First-principles data

| Formula | Space group | Case | Method | Remark | Result | expt. |
|---|---|---|---|---|---|---|
| Sr2As2O2Se3 | C2/m, No. 12 | - | r²SCAN+D3(BJ) | doubtful | average ε_∞ 10.83; long-wavelength index of refraction (isotropic average) 3.290 | - |
| zinc-blende MgSe | - | -1.2% biaxial strain parallel to (111) | r²SCAN+D3(BJ) | - | average ε_∞ 4.251; long-wavelength index of refraction (isotropic average) 2.062; birefringence Δn (n_e − n_o) 0.005 | unstrained MgSe (phase not stated): refractive index = 2.42 (at 589 nm); unstrained MgSe (rock salt, Fm-3m): electronic permittivity = 5.9 |
| Si3GeO8 | P1 | - | r²SCAN+D3(BJ)-ATM | - | average ε_∞ 2.246; long-wavelength index of refraction (isotropic average) 1.498 | - |
| MgCa2SrO4 | Cmmm, No. 65 | - | r2SCAN | - | average ε_∞ 3.515; long-wavelength index of refraction (isotropic average) 1.875 | - |
| WLu5YO12 | P1, No. 1 | - | r²SCAN+D3(BJ) | - | average ε_∞ 4.358; long-wavelength index of refraction (isotropic average) 2.087 | - |
| Zn3BeSe3Te | R3m, No. 160 | - | r²SCAN+D3(BJ)-ATM | - | average ε_∞ 6.590; long-wavelength index of refraction (isotropic average) 2.567 | - |
| Ta2MgO6 | C2/m, No. 12 | - | r2SCAN | doubtful: the cells may differ in a second way, such as a distortion that only some of them made, so their differences needn't come from the stated change | average ε_∞ 3.855 | - |
| KRbRuSe2Cl4 | I-4m2 | - | r2SCAN | doubtful | average ε_∞ 9.411; long-wavelength index of refraction (isotropic average) 3.068 | - |
| gittinsite (ZrCaSi2O7) | - | - | PBEsol | - | average ε_∞ 3.411; long-wavelength index of refraction (isotropic average) 1.847 | refractive index = 1.736 (gittinsite, at 589 nm) |
| InScO3 | Pna21, No. 33 | - | r2SCAN | - | average ε_∞ 4.553; long-wavelength index of refraction (isotropic average) 2.134 | - |
| InCd2AgS4 | I-42m, No. 121 | -1.5% biaxial strain parallel to (001) | r2SCAN | doubtful | average ε_∞ 6.006; long-wavelength index of refraction (isotropic average) 2.451 | - |
| Bi2Ca2SrBaO | I4mm, No. 107 | - | BLYP | doubtful | average ε_∞ 10.86; long-wavelength index of refraction (isotropic average) 3.295 | - |